DFT results

cubic Na3SeO4H [P-43m, No. 215]
functional: SG4
calculated smallest direct gap: 2.628 eV

orthorhombic Al2Se2Te [Immm, No. 71]
functional: DFT-HSE06
calculated smallest direct gap: 0.932 eV
shear modulus (Hill average): 36.38 GPa
Young's modulus (Hill average): 89.30 GPa
Poisson's ratio (Hill average): 0.227
longitudinal speed of sound in a polycrystal: 4.664 km/s
transverse speed of sound in a polycrystal: 2.770 km/s

cubic CuGaC4N4 [P-43m, No. 215]
functional: DFT-r2SCAN
calculated smallest direct gap: 3.443 eV

monoclinic AgBSe2 [Cc, No. 9], at 4 gigapascals
functional: evGW0@r2SCAN
calculated smallest direct gap: 1.807 eV

monoclinic indium(III) oxide [C2/m, No. 12], uniaxially strained by +1.5% along [100]
functional: DFT-HSE06
calculated smallest direct gap: 2.253 eV
energy relative to the unstrained cell: 0.790 meV/atom
uniaxial stress, positive in tension: 1.354 GPa
lab value: In2O3 (Ia-3): optical gap = 3.75 eV (undoped)

trigonal LaSc2In3N6 [P3m1, No. 156]
functional: DFT-HSE06
calculated smallest direct gap: 1.968 eV

rhombohedral NaYIn2Cl6 [R3, No. 146], constrained to the NaScIn2Cl6 lattice
functional: DFT-PBEsol
calculated smallest direct gap: 3.303 eV

rock-salt cadmium selenide, +1.2% (110) biaxial strain
functional: DFT-HSE06
remark: doubtful
calculated smallest direct gap: 1.622 eV
lab value: unstrained CdSe (α, P63mc): band gap = 1.74 eV (298 K)